| Compound | Space group | Theory | Result |
|---|---|---|---|
| Rb2NiPt2Se4 | Fmmm | r2SCAN+rVV10 | nearest neighbours (Ni–Se) 2.33 Å; nearest neighbours (Pt–Se) 2.46 Å; nearest neighbours (Rb–Se) 3.57 Å |
| monoclinic C16H8F6 | C2/c | r2SCAN+rVV10 | nearest neighbours (C–H) 1.08 Å; nearest neighbours (C–F) 1.33 Å; nearest neighbours (C–C) 1.37 Å |